Calculated properties

2D Si2SeTe (SnS prototype), top Si+Se, bottom Si+Te (structure relaxed starting from a polar configuration) was studied in LDA (remark: not checked against measurements; another form is lower than the polar one), where its lattice constant along the armchair axis equals 4.077 Å and its lattice constant along the zigzag axis equals 3.919 Å.